First-principles data

1. Al₅GaNP₃As₂ (space group Pm, No. 6): mTASK hole mass (harmonic mean over directions) 0.344 m_e
2. LiAgHgBr4 (space group I-4): r2SCAN+SOC hole mass (harmonic mean over directions) 0.858 m_e, energy of mixing from Li2HgBr4 and Ag2HgBr4 in the I-4 structure 0.886 meV/atom
3. Ga4Se3S (space group C2/m), sheet, 1 layer: LDA hole mass (harmonic mean over directions) 2.900 m_e
4. In₂TeS (space group R3m, No. 160): r2SCAN+D3(BJ) hole mass (harmonic mean over directions) 0.287 m_e
5. 4H-ZnS (space group P63mc): PBEsol hole mass (harmonic mean over directions) 0.391 m_e; vs expt.: ZnS (phase not stated): hole mass 0.58 m_e
6. Cs₂PbSn₂Te₄ (space group C2/m, No. 12): PBEsol+D3 hole mass (harmonic mean over directions) 0.436 m_e
7. Sr₅CaO₆ (space group C2/m, No. 12): LDA hole mass (harmonic mean over directions) 0.804 m_e, shear modulus (Hill average) 70.50 GPa, Young's modulus (Hill average) 174.3 GPa, Poisson's ratio (Hill average) 0.236, longitudinal speed of sound in a polycrystal 6.371 km/s
8. BrI (space group Cmcm, No. 63): rev-vdW-DF2 (remark: doubtful: it relaxed to a cell whose proportions differ from the given one's by over 8%) hole mass (harmonic mean over directions) 0.485 m_e, shear modulus (Hill average) 6.10 GPa, Young's modulus (Hill average) 15.62 GPa, Poisson's ratio (Hill average) 0.280
9. Li2HgSiSe4 (space group I-42m): optB86b-vdW hole mass (harmonic mean over directions) 1.283 m_e
10. RbTlAu₂I₄ (space group I222, No. 23): r2SCAN (remark: doubtful: two programs disagree under PBEsol) hole mass (harmonic mean over directions) 1.778 m_e
11. Rb2KNb3O9 (space group P3m1): MVS (remark: doubtful) hole mass (harmonic mean over directions) 1.716 m_e
12. K₅Li₃O₄ (space group P-43m, No. 215): r2SCAN (remark: doubtful) hole mass (harmonic mean over directions) 7.031 m_e
13. Ba₄Bi₂S (space group C2/m, No. 12): TASK hole mass (harmonic mean over directions) 0.482 m_e
14. Zn₂GaPN₄ (space group Pmn2₁, No. 31): HSE06 hole mass (harmonic mean over directions) 1.043 m_e, shear modulus (Hill average) 109.2 GPa, Young's modulus (Hill average) 276.6 GPa, Poisson's ratio (Hill average) 0.266, longitudinal speed of sound in a polycrystal 7.816 km/s, transverse speed of sound in a polycrystal 4.414 km/s
15. Ca₃ZnTa₄N₄O₈ (space group P-42m, No. 111): PBEsol hole mass (harmonic mean over directions) 0.405 m_e
16. InAsO4 (space group I41/amd): GAM hole mass (harmonic mean over directions) 2.940 m_e
17. ScTaCo₂Bi₂ (space group Pmn2₁, No. 31): r2SCAN (remark: doubtful) hole mass (harmonic mean over directions) 0.628 m_e
18. Ca₂ZnCdAsP (space group Pm, No. 6): PBEsol hole mass (harmonic mean over directions) 0.660 m_e, energy of mixing from Ca2ZnCdP2 and Ca2ZnCdAs2 in the P2/m structure 3.567 meV/atom
19. Cs₂PdS₂ (space group Immm, No. 71): mTASK hole mass (harmonic mean over directions) 1.390 m_e
20. lead orthogermanate (Pb₂GeO₄) (space group Fddd, No. 70): r2SCAN hole mass (harmonic mean over directions) 0.988 m_e, highest zone-centre vibration of the computed cell 735.9 cm⁻¹
21. BiSbOS₂ (space group Cmc2₁, No. 36): mBJ hole mass (harmonic mean over directions) 0.606 m_e, median energy of the optical transitions 4.453 eV
22. Ba₂Cu₂SSe₂ (space group P-1, No. 2): PBEsol (remark: doubtful: it relaxed to a cell whose proportions differ from the given one's by over 8%) hole mass (harmonic mean over directions) 0.516 m_e
23. KNaC2 (space group Pnma): r2SCAN hole mass (harmonic mean over directions) 1.992 m_e
24. Cu₂HfSe₃ (space group P2₁/m, No. 11): HSE06+D3(BJ) (remark: doubtful) hole mass (harmonic mean over directions) 0.730 m_e
25. ZrSnPtSe6 (space group Cm): r2SCAN+rVV10 hole mass (harmonic mean over directions) 0.515 m_e
26. Ag4Hg2SiGeSe4Te4 (space group C2): TASK hole mass (harmonic mean over directions) 0.224 m_e
27. RhTeCl (space group C2/m, No. 12), two-dimensional (2D) nanosheet, 3 layers: optB88-vdW hole mass (harmonic mean over directions) 2.998 m_e
28. WMo2STe3Se2 (space group Cm): r2SCAN+rVV10 hole mass (harmonic mean over directions) 1.197 m_e, energy of mixing from WMo2SSe5 and WMo2STe5 in the Cm structure 8.001 meV/atom
29. LaYLu2O6 (space group Pmn21): LDA hole mass (harmonic mean over directions) 1.101 m_e
30. Ba₄H₄Se₄I₃Br (space group Cm, No. 8): MS-PBEl hole mass (harmonic mean over directions) 2.301 m_e
31. In₃Ga₃NP₄As (space group P1, No. 1): HSE06 hole mass (harmonic mean over directions) 0.211 m_e, energy of mixing from In6NP4As and Ga6NP4As in the R3 structure -11.46 meV/atom
32. Al₂Te₂Se (space group I4₁md, No. 109): r2SCAN hole mass (harmonic mean over directions) 0.394 m_e, elastic constant C11 64.03 GPa, elastic constant C12 12.45 GPa, elastic constant C13 7.01 GPa, elastic constant C33 35.26 GPa, elastic constant C44 14.48 GPa